formula, symmetry, case, theory, remark, result
Mn2CoSi, F-43m, -, PBEsol+SOC, doubtful, electronic DOS in a window of about ±0.2 eV centered on the Fermi energy 0.820 states/eV per atom; maximum site-projected spin moment 2.907 μB; maximum on-site orbital magnetic moment (absolute value) 0.038 μB
MgHf2Ni4Al, P-3m1, -, M06-SX, -, electronic DOS in a window of about ±0.2 eV centered on the Fermi energy 0.366 states/eV per atom
Ag7Ga2, P-3m1, uniaxial strain ∥ [0001]: -1%, DFT (PBEsol), -, electronic DOS in a window of about ±0.2 eV centered on the Fermi energy 0.274 states/eV per atom; strain energy 0.630 meV per atom; longitudinal stress in uniaxial tension (+) or compression (−) -1.106 GPa
TmCuGe, P63mc, uniaxial strain ∥ [11-20]: -1.2%, DFT (PBEsol), -, electronic DOS in a window of about ±0.2 eV centered on the Fermi energy 2.845 states/eV per atom; spin polarization near the Fermi level -85.10 %; maximum site-projected spin moment 1.459 μB; strain energy 1.015 meV per atom; longitudinal stress in uniaxial tension (+) or compression (−) -1.624 GPa
PdNi2Al, P4/mmm, -, DFT-LDA, -, electronic DOS in a window of about ±0.2 eV centered on the Fermi energy 1.097 states/eV per atom; average v_F 2.396 10⁵ m/s; spin polarization near the Fermi level -12.41 %; maximum site-projected spin moment 0.135 μB
WSO6, -, free-standing 2D crystal, DFT (PBEsol), -, electronic DOS in a window of about ±0.2 eV centered on the Fermi energy 0.223 states/eV per atom
NbRhAu, I4mm, -, N12, -, electronic DOS in a window of about ±0.2 eV centered on the Fermi energy 0.651 states/eV per atom; average v_F 3.421 10⁵ m/s
ordered Hf0.25Ti0.75Ge, Pmmm, [100]–[010] shear strain: +2.25%, DFT (PBEsol), -, electronic DOS in a window of about ±0.2 eV centered on the Fermi energy 0.553 states/eV per atom; strain energy 0.983 meV per atom; shear stress 0.842 GPa